Calculated properties

ordered NbSe1.75S0.25 (P3m1)
functional: HSE12
remark: doubtful: it includes the strain energy of another functional's geometry
energy of mixing from NbSe2 and NbS2 in the P-3m1 structure: 0.127 meV/atom

C4N4NbTa6W (Fmm2)
functional: PET-OMAD-S (machine-learned potential)
bulk modulus: 303 GPa